When SnGe (Imm2) (-1% uniaxial strain along [010]) is calculated with PBEsol, the density of states within about 0.2 eV of the Fermi level is 0.089 states/eV per atom, the energy relative to the unstrained cell is 0.727 meV/atom and the uniaxial stress, positive in tension is -0.777 GPa.

We ran PBEsol on ZnSnPSb (Pmm2) (remark: doubtful) and found that its density of states within about 0.2 eV of the Fermi level is 0.082 states/eV per atom.

We ran vdW-DF-C09 on NiCu (Pm-3m) (remark: doubtful) and found that its density of states within about 0.2 eV of the Fermi level is 1.233 states/eV per atom and its spin polarisation near the Fermi level is -44.28 %.

When Ni₄AuCuSn₂ (R-3m) is calculated with PBEsol, the density of states within about 0.2 eV of the Fermi level is 0.511 states/eV per atom.

We ran r2SCAN on PtNi₃GeSi₃ (Pm) (+1.6% biaxial strain in the (001) plane, other dimensions held) and found that its density of states within about 0.2 eV of the Fermi level is 0.306 states/eV per atom.

When β′-AgZn (Pm-3m) (+2% uniaxial strain along [111], other dimensions held) is calculated with LDA, the density of states within about 0.2 eV of the Fermi level is 0.240 states/eV per atom, the mean Fermi velocity is 14.65 10⁵ m/s, the energy relative to the unstrained cell is 3.846 meV/atom and the uniaxial stress, positive in tension is 4.235 GPa.

When CuS (copper(II) sulphide) (P4₂/mmc) (+1.6% uniaxial strain along [100]) is calculated with WC, the density of states within about 0.2 eV of the Fermi level is 0.378 states/eV per atom and the mean Fermi velocity is 6.438 10⁵ m/s.

When an isolated sheet of IrAsI (+3% biaxial strain in its plane) is calculated with PBEsol, the density of states within about 0.2 eV of the Fermi level is 0.849 states/eV per atom.

We ran LDA on ordered Si₀.₅Sn₀.₅ (Pm-3m) and found that its density of states within about 0.2 eV of the Fermi level is 0.516 states/eV per atom, its mean Fermi velocity is 14.06 10⁵ m/s and its energy relative to the Pm structure is 377.1 meV/atom.

We ran PBE+D3(BJ) on AuO₂ (gold dioxide) (Fm-3m) and found that its density of states within about 0.2 eV of the Fermi level is 0.836 states/eV per atom, its mean Fermi velocity is 3.225 10⁵ m/s and its energy relative to the Cmcm structure is 228.7 meV/atom.

We ran PBEsol on Zr₂NiZnGe₂ (Immm) (-0.8% biaxial strain in the (010) plane) and found that its density of states within about 0.2 eV of the Fermi level is 0.418 states/eV per atom, its energy relative to the unstrained cell is 1.906 meV/atom and its mean in-plane stress, positive in tension is -2.231 GPa.

We ran PBEsol on W₂N (ditungsten nitride) (P-31m) (remark: doubtful) and found that its density of states within about 0.2 eV of the Fermi level is 0.517 states/eV per atom.